Simulation summary

Task: estimate the DFT (PBEsol) result for ordered Ga<sub>0.75</sub>Al<sub>0.25</sub>As<sub>0.25</sub>Sb<sub>0.75</sub> (#8) (remark: without LO-TO splitting).
Answer: ω<sub>max</sub>(Γ) 327 1/cm

Q: What does r2SCAN+D4 give for CsH<sub>2</sub>N (#11)?
A: The lowest zone-center optical phonon frequency (negative if imaginary) is 34.87 1/cm, the mean clamped-ion dielectric constant is 2.778 and the directionally averaged long-wavelength refractive index is 1.667.

Q: What does DFT (r2SCAN) give for PdIn<sub>2</sub> (#140) (+1.6% biaxial strain in the (100) plane, other dimensions held)?
A: The mean nearest-neighbour (NN) spacing is 2.849 angstrom, the shortest bond length from In to its first coordination sphere is 2.849 angstrom and the largest In–ligand distance in the first coordination shell is 3.681 angstrom.

Q: What does MACE-MPA-0 (machine-learned potential) give for ordered Ta<sub>0.5</sub>Nb<sub>0.5</sub>W<sub>2</sub> (#35)?
A: The bulk elastic modulus is 293 GPa.